Calculated properties

DFT (LDA) gives ordered NaInAs₀.₇₅P₀.₂₅ in P1, #1 (remark: doubtful: it includes the strain energy of another functional's geometry) an energy relative to the composition-weighted average of NaInP and NaInAs in their C2/m forms of 0.936 meV/atom.